Simulation summary

A sheet of Sn3ZnO4 in Pmm2 (2 layers) was studied in LDA (remark: doubtful), where its electron affinity equals 3.64 eV.

Within PBE+D3(BJ), a (0001) slab of InAlTe<sub>3</sub> in R-3 (6.5 Å slab) is found to have an electron affinity of 4.71 eV.

A 2D form of ordered SnGePI<sub>0.5</sub>Br<sub>0.5</sub> was studied in GGA-PBE (remark: doubtful), where its electron affinity equals 4.26 eV.

A (0001) slab of Na3As-type Rb<sub>3</sub>As in P6<sub>3</sub>/mmc (5.4 Å slab) was studied in GGA-PBE, where its electron affinity equals 1.94 eV.

A (110) slab of zinc blende HgTe (7.1 Å slab) was studied in HSE, where its electron affinity equals 4.10 eV. In the lab, HgTe (F-43m) shows an electron affinity of 5.5 eV.

The (10-10) surface of wurtzite ZnO in P63mc (11.2 Å film) was studied in HSE06@PBE, where its electron affinity equals 4.77 eV. In the lab, it shows an electron affinity of 4.6 eV (single crystal, (10-10) face, sputtered and annealed, extrapolated to time zero after annealing, ARUPS).

Within r2SCAN+rVV10, a 2D form of Ge<sub>2</sub>Bi<sub>2</sub>Se<sub>5</sub> in P-3m1 (thickness 1 layer) is found to have an electron affinity of 4.77 eV.

A 2D form of Bi<sub>2</sub>Te<sub>2</sub>Se was studied in HSE (remark: doubtful), where its electron affinity equals 4.85 eV.

Within GGA-PBEsol, the (100) surface of LaYV2O8 in I-4m2 (7.3 Å film) is found to have an electron affinity of 4.06 eV.

A sheet of In4Se3S in Pm (1 layer) was studied in PBEsol+D3(BJ) (remark: doubtful), where its electron affinity equals 4.35 eV.

Within r²SCAN, a 2D form of GeSb<sub>2</sub>Se<sub>2</sub>Te<sub>2</sub> in R3m (thickness 1 layer) (remark: doubtful) is found to have an electron affinity of 4.54 eV.

A (001) slab of rock salt BaSe (16.7 Å slab) was studied in PBE0@PBE, where its electron affinity equals 1.75 eV. In experiments on BaSe (cubic, Fm-3m), the electron affinity is 0.95 eV (298 K).

A (11-20) slab of BeSnAs<sub>2</sub> in R3m (7.9 Å slab) was studied in LDA, where its electron affinity equals 4.81 eV.

Within GGA-PBEsol, a (11-20) slab of ordered Sn<sub>0.25</sub>Si<sub>0.75</sub> in R3m (4.0-Å-thick slab passivated with hydrogen) is found to have an electron affinity of 3.06 eV.

Within BLYP, a (001) slab of YNbO<sub>4</sub> in P2/c (10.5 Å slab) is found to have an electron affinity of 3.56 eV.

A (001) slab of cubic ScN (8.9 Å slab) was studied in PW91, where its electron affinity equals 3.21 eV.

A (010) slab of ordered Sn<sub>0.5</sub>Ge<sub>0.5</sub>N in Ima2 (11.5 Å slab) was studied in HSE06@PBE, where its electron affinity equals 3.58 eV.

Within PBEsol+D3(BJ), a (11-20) slab of ZnS in R3m (9.6 Å slab) is found to have an electron affinity of 3.32 eV. Experimentally, ZnS (zincblende, F-43m) has an electron affinity of 3.9 eV.

A (110) slab of Cu<sub>4</sub>OS in P-43m (9.6 Å slab) was studied in PBE+U+D3(BJ), where its electron affinity equals 4.96 eV.

A (11-20) slab of ordered Ga<sub>0.5</sub>Al<sub>0.5</sub>N in P3m1 (7.9 Å slab) was studied in GGA-PBEsol, where its electron affinity equals 3.60 eV.

Within GGA-PBEsol, the (111) surface of cubic BaCl2 in Fm-3m (8.4 Å film) is found to have an electron affinity of 1.65 eV.

The (100) surface of KNa2AsO4 in I-42m (8.6 Å film) was studied in GGA-PBEsol, where its electron affinity equals 3.04 eV.

A (11-20) slab of GaBN<sub>2</sub> in P3m1 (5.7 Å slab) was studied in HSE06@PBE, where its electron affinity equals 2.88 eV.

Within PBE0@PBE, a 2D form of ordered Mg<sub>0.5</sub>Cd<sub>0.5</sub>Cl<sub>2</sub> in P2/c (N = 2 layers) is found to have an electron affinity of 2.98 eV.

The (110) surface of cubic KBH4 in F-43m (9.4 Å film) was studied in GGA-PBE, where its electron affinity equals 1.23 eV.

A (110) slab of ordered Sn<sub>0.5</sub>Si<sub>0.5</sub>O<sub>2</sub> in C222<sub>1</sub> (15.3 Å slab) was studied in GGA-PBEsol, where its electron affinity equals 5.77 eV.

Within GGA-PBEsol, the (11-20) surface of wurtzite GaP in P63mc (7.7 Å film) is found to have an electron affinity of 3.88 eV. Experimentally, GaP (F-43m) has an electron affinity of 3.61 eV.

A 2D form of ordered In<sub>0.5</sub>Ga<sub>0.5</sub>Te in P6<sub>3</sub>mc (N = 2 layers) was studied in PBE+D3(BJ) (remark: doubtful), where its electron affinity equals 4.06 eV.

The (11-20) surface of Cu2InAlO4 in R-3m (6.1 Å film) was studied in GGA-PBEsol, where its electron affinity equals 4.27 eV.

Within GGA-PBE, a (010) slab of ordered Cd<sub>0.25</sub>Mg<sub>0.75</sub>O in Cm (8.4 Å slab) is found to have an electron affinity of 3.61 eV.

A 2D form of SiH in P-3m1 (N = 2 layers) was studied in r2SCAN+D3(BJ), where its electron affinity equals 2.91 eV.

Within r²SCAN, a (11-20) slab of Mg<sub>2</sub>PCl in P-6m2 (9.0 Å slab) is found to have an electron affinity of 2.85 eV.